Computed values

Formula  Space group  Case  Theory  Remark  top zone-centre optical mode [cm⁻¹]
MoPd3  Pmmn  -  r2SCAN meta-GGA  without LO-TO splitting  230
Rh5Cu  P4/mmm  -  HSE06 hybrid DFT  without LO-TO splitting  253
Ca3Ga2O6  I4/mmm  at 6 GPa  r2SCAN meta-GGA  without LO-TO splitting  733
MgHg4STe4  Imm2  -3% uniaxial deformation along [001]  r2SCAN meta-GGA  without LO-TO splitting  310
BaSrAg2As2  P-3m1  -  PET-OMAD-S (machine-learned potential)  without LO-TO splitting  176
MgZnSe2  P-4m2  -  DFT (PBEsol)  without LO-TO splitting  303
V6Mo  R-3  biaxially strained by +3% in the (0001) plane  DFT (PBEsol)  without LO-TO splitting  249
ScCoC2  Amm2  -  r2SCAN meta-GGA  without LO-TO splitting  1375